Crystal  System  Theory  Longest distance from La to its first shell of neighbours [Å]  Mean transverse strain [%]
double perovskite LiLa$_2$NbO$_6$  uniaxially strained by +1% along [001]  r2SCAN meta-GGA  2.842  -0.326